1. Hf2SrBaO6 [P4/mmm], +0.8% axial strain in the [100] direction: DFT (PBEsol) volume 14.1 Å³/atom
2. VKNa2F6 [Fm-3m]: r2SCAN meta-GGA net moment 0.20 μB/atom